Within r²SCAN+rVV10, Ag₂In₂SeS₃ [C2] is found to have a magnetic moment per atom of 0.00 μB per atom.

Within DFT (r2SCAN), NdPd₃Se₄ [Pm3̄n] is found to have a lowest principal value of ρe-ph at 300 K from r2SCAN with any correction for spin-orbit interaction of 86.99 uOhm cm.

Mg4In3 [Immm] was studied in DFT (r2SCAN), where its width of the photon-energy range with indefinite permittivity equals 0.00 eV, its chroma C* equals 1, its CIELAB lightness equals 94, its a* (CIE 1976 L*a*b*) equals -1, its b* value equals 1 and its lowest of the three principal plasma energies equals 7.58 eV.

HoWC2 [Pnma] was studied in DFT (r2SCAN), where its mean atomic volume equals 12.8 Å3/atom.